First-principles data

## rhombohedral H6 K1 Rb1 Si2 [R-3m]
an estimate of the light of Eu²⁺ (r2SCAN+U ΔSCF, scaled to measurement, and a learned potential's force constants for a structure that it relaxed and DFT didn't) results
estimated energy of Eu²⁺'s 5d-4f emission: 2.12 eV

## monoclinic Ba1 F7 Na1 Th1 [P2_1/m]
an estimate of Eu²⁺'s light (r2SCAN+U ΔSCF and a learned potential's force constants, scaled to measurement) results
estimated energy of Eu²⁺'s 5d-4f emission: 3.09 eV

## KBa2Br5 [P21/c]
an estimate of Eu²⁺'s light (r2SCAN+U ΔSCF and a learned potential's force constants, scaled to measurement) results
estimated energy of Eu²⁺'s 5d-4f emission: 2.94 eV

## rhombohedral F6 Si1 Sr1 [R-3]
an estimate of Eu²⁺'s light (r2SCAN+U ΔSCF and a learned potential's force constants, scaled to measurement) results
estimated energy of Eu²⁺'s 5d-4f emission: 3.43 eV

## rhombohedral F6 Ge1 Sr1 [R-3m]
an estimate of Eu²⁺'s light (r2SCAN+U ΔSCF and a learned potential's force constants, scaled to measurement) results
estimated energy of Eu²⁺'s 5d-4f emission: 3.71 eV

## hexagonal B1 Ba3 O3 P1 [P6_3/mmc]
an estimate of the light of Eu²⁺ (r2SCAN+U ΔSCF, scaled to measurement, and a learned potential's force constants for a structure that it relaxed and DFT didn't) results
estimated energy of Eu²⁺'s 5d-4f emission: 1.99 eV

## cubic B1 F4 Rb1 [P-43m]
an estimate of Eu²⁺'s light (r2SCAN+U ΔSCF and a learned potential's force constants, scaled to measurement) results
estimated energy of Eu²⁺'s 5d-4f emission: 3.27 eV

## matlockite-type BaHBr
an estimate of Eu²⁺'s light (r2SCAN+U ΔSCF and a learned potential's force constants, scaled to measurement) results
estimated energy of Eu²⁺'s 5d-4f emission: 2.27 eV